Calculated properties

We ran SCAN+rVV10 on Cu2ZnIn2S5 (space group #8) and found that its calculated energy band gap is 0.3 eV.

We ran PBEsol on ordered Ga0.5Al2.5N2P (space group #156) (at 3 gigapascals) and found that its volume is 13 Å³/atom.

We ran r²SCAN on HgTe (space group #216) ((110) biaxial strain, ε = +1%) and found that its lowest zone-center optical phonon frequency (negative if imaginary) is 96.49 1/cm.

We ran revPBE0 on InAl2P2Sb (space group Imm2) and found that its calculated energy band gap is 1.9 eV.